HSE12 gives tetragonal SrPdCuGe₂ (#119) a computed bandgap energy of 0.0 eV. vdW-DF-cx gives the intermetallic RhNiCuZn (110) surface (F$\bar{4}$3m) (film thickness 8.2 Å) a computed bandgap energy of 0.0 eV. HISS gives the lanthanum aluminum indium oxide La$_4$AlInO (I4mm) a computed bandgap energy of 0.0 eV. revTPSS gives the (010) surface of Pb4SnSSe4 (C2/m) (4.3 Å film) a computed bandgap energy of 1.5 eV. HSE gives the intermetallic IrPt$_8$ (001) surface (I4/mmm) (film thickness 3.9 Å) a computed bandgap energy of 0.0 eV. HSE gives La6Ni4N6Sb3P (Amm2) a computed bandgap energy of 0.0 eV. HSE predicts that H1 La1 O1 (F$\bar{4}$3m) has a computed bandgap energy of 4.8 eV. GGA-PBEsol gives a (0001) film of Ni2Sn3 (about 11 Å thick, with Au for the outermost Ni) a computed bandgap energy of 0.0 eV. GGA-PBEsol gives the (110) face of yttrium silver selenide Y$_2$AgSe (Cmcm) (film thickness 7.8 Å) a computed bandgap energy of 0.0 eV. HSE predicts that the Cu2 Ge1 Mg1 Se4 (100) surface (I$\bar{4}$2m) (film thickness 5.7 Å) has a computed bandgap energy of 2.9 eV. LDA predicts that the intermetallic NiCu$_4$Al$_5$ (110) surface (P4/mmm) (film thickness 8.3 Å) has a computed bandgap energy of 0.0 eV. HISS gives intermetallic Ti$_5$Ru$_4$Zn (P4/mmm) a computed bandgap energy of 0.0 eV. BEEF-vdW predicts that VW3Cr4 (P4/mmm) has a computed bandgap energy of 0.0 eV. GGA-PBEsol predicts that intermetallic Co$_5$Ni$_3$ (Cmmm) has a computed bandgap energy of 0.0 eV. HSE gives the (11$\bar{2}$0) face of rubidium zinc phosphide RbZnP (P6$_3$/mmc) (film thickness 10.1 Å) a computed bandgap energy of 1.8 eV. WC gives intermetallic MgScHf (P4/nmm) a computed bandgap energy of 0.0 eV. GGA-PBEsol gives intermetallic TaVMn$_2$Co$_4$ (P4/mmm) a computed bandgap energy of 0.0 eV. HSE gives intermetallic ZrPd$_2$Cu (I4/mmm) a computed bandgap energy of 0.0 eV. r²SCAN gives the As2 Ga4 In1 Sb3 (11$\bar{2}$0) surface (R3m) (film thickness 8.5 Å) a computed bandgap energy of 1.1 eV. HSE gives intermetallic YSc$_4$Pd$_5$ (P4/mmm) a computed bandgap energy of 0.0 eV. HSE gives intermetallic ScPt$_2$Zn$_2$Ga$_2$ (R$\bar{3}$m) a computed bandgap energy of 0.0 eV. HSE03 predicts that the (11-20) surface of SrNiSi2 (R3m) (7.8 Å film) has a computed bandgap energy of 0.0 eV. vdW-DF2 gives the Ge3 Ni2 O8 (110) surface (C2/m) (film thickness 4.9 Å) a computed bandgap energy of 0.5 eV. LDA predicts that intermetallic TiAuAl (P6$_3$/mmc) has a computed bandgap energy of 0.0 eV. GGA-PBEsol predicts that the scandium silver tin sulfide ScAgSnS$_4$ (Imma) (remark: doubtful: the gap is so narrow that the bands may be crossed or inverted) has a computed bandgap energy of 0.0 eV. TM predicts that intermetallic MgHf$_3$Ti$_2$Ni$_6$ (Immm) has a computed bandgap energy of 0.0 eV. HSE predicts that the (010) face of magnesium mercury sulfide MgHgS$_2$ (Cm) (film thickness 8.2 Å) has a computed bandgap energy of 2.8 eV. GGA-PBEsol predicts that intermetallic Mg$_2$LaY$_2$ (Cmcm) has a computed bandgap energy of 0.0 eV. GGA-PBEsol gives the molybdenum carbide Mo$_6$C$_5$ (C2/m) a computed bandgap energy of 0.0 eV. HSE gives the (110) surface of InNiSb (F-43m) (8.7 Å film) a computed bandgap energy of 0.0 eV. HSE gives the intermetallic LaAu$_2$ZnAl (100) surface (I$\bar{4}$m2) (film thickness 8.4 Å) a computed bandgap energy of 0.0 eV. HSE predicts that the intermetallic NiAuSnBi (11$\bar{2}$0) surface (P3m1) (film thickness 8.4 Å) has a computed bandgap energy of 0.0 eV.